With r2SCAN with HSE06 band edges, we obtain for Ni on Cu's site in Cu2BeSiSe4 (space group I-42m) (in the growth that favours it most) (remark: further charges may be stable) a formation energy ΔEf with the Fermi level at the center of the bandgap of 1.07 eV. Calculations on a defect pair of a Si vacancy and a N vacancy in β-trisilicon tetranitride (space group P63/m) with r²SCAN (remark: v_N–v_Si(-4) may not be converged; at or just beyond a band edge in HSE06) yield an ε(−3/−4) − Ev of 5.42 eV. Calculations on a La vacancy in rhombohedral SrLaAsSe (space group R3m) with HSE06 (remark: further charges may be stable) yield an ε(+3/+2) − Ev of 0.30 eV, an Ec − ε(+3/+2) of 1.07 eV, an ε(+2/+1) − Ev of 0.66 eV, an Ec − ε(+2/+1) of 0.71 eV, an ε(+1/−3) − Ev of 0.95 eV and an Ec − ε(+1/−3) of 0.41 eV. Calculations on Hf on the Na site in monoclinic Na5Hf2F13 (space group C2/m) (Wyckoff site 2a, x = 0, y = 0, z = 0) with r2SCAN with HSE06 band edges yield an ε(+3/+2) − Ev of 5.79 eV, an Ec − ε(+3/+2) of 3.23 eV, an ε(+2/+1) − Ev of 6.57 eV, an Ec − ε(+2/+1) of 2.45 eV, an ε(+1/0) − Ev of 7.13 eV and an Ec − ε(+1/0) of 1.89 eV. Calculations on the (010) surface plane of monoclinic HfTiO4 (hafnium titanate) (space group P2/c) (terminated by 2 O over Ti, from the bulk band edges) with r²SCAN yield an electron affinity (EA) of 4.26 eV. With HSE06, we obtain for the (10-14) surface plane of kutnohorite CaMn(CO3)2 (terminated by O over O and CaMnC2O2, from the bulk band edges) an electron affinity (EA) of 1.07 eV. With r²SCAN, we obtain for Mn as a dilute alloying solute in orthorhombic YCu2 (space group Imma) (remark: it replaces Cu; with a chemical potential of -0.25 eV for the replaced atom) a solution energy E_sol (elemental solute reference) of 0.42 eV. With r2SCAN+rVV10 with HSE06 band edges, we obtain for a Te atom occupying an As lattice site in monoclinic Ba3As14 (space group P21/c) (site multiplicity 4, Wyckoff letter e, coordinates 0.39 0.56 0.82) a no-phonon line energy for hole trapping by the defect in charge state 0 of 1.12 eV, a reorganization energy for hole capture by the q = 0 defect of 0.26 eV, a mean phonon energy Eph for capture of a hole by the 0 charge state of 17 meV, a lower limit on the Huang–Rhys factor for hole capture by a center of charge 0 of 15.5, a ΔEb (classical, nonradiative hole capture, q = 0) of 0.72 eV and an emission peak energy for radiative hole capture in charge state 0 of 0.86 eV. With HSE06, we obtain for a defect pair of a Zn atom occupying a Cu lattice site and a Mg atom occupying a Cu lattice site in cuprite red copper oxide a binding energy (Fermi energy at the valence band edge, positive means attraction) of -0.26 eV. Measurements on Si (Fd-3m) find a defect level above the valence band of 0.08 eV (for Pd, double donor, substitutional), a defect level above the valence band of 0.31 eV (single crystal, for Pd, donor, substitutional, DLTS) and a defect level above the valence band of 0.34 eV (for Pd, acceptor). With r²SCAN, we obtain for Pd on a lattice site in diamond cubic elemental silicon an ε(+2/+1) − Ev of -0.07 eV, an ε(+1/0) − Ev of 0.23 eV and an ε(0/−1) − Ev of 0.65 eV. With r2SCAN with HSE06 band edges, we obtain for an O vacancy in triclinic Na2Ba2UO2S4 (space group P-1) (remark: further charges may be stable) a no-phonon line energy for hole trapping by the defect in charge state 0 of 1.48 eV, a reorganization energy for hole capture by the q = 0 defect of 0.50 eV, a mean phonon energy Eph for capture of a hole by the 0 charge state of 43 meV, a lower limit on the Huang–Rhys factor for hole capture by a center of charge 0 of 11.7, a ΔEb (classical, nonradiative hole capture, q = 0) of 0.47 eV and an emission peak energy for radiative hole capture in charge state 0 of 0.98 eV. Calculations on a N atom occupying a Se lattice site in monoclinic YScSe3 (space group C2/m) (Wyckoff position 8j (0.24, 0.16, 0.25)) with r2SCAN+rVV10 with HSE06 band edges yield an ε(0/−1) − Ev of 0.01 eV and an Ec − ε(0/−1) of 1.43 eV.